DFT results

Calculations on monoclinic Ge1 Hf1 O8 Ti1 Zr1 (P2, no. 3) with r2SCAN meta-GGA (remark: doubtful: it includes the strain energy of another functional's geometry) yield a HfZrTi₂O₈–HfZrGe₂O₈ mixing energy (P2 endmembers as reference) of -2.634 meV atom⁻¹.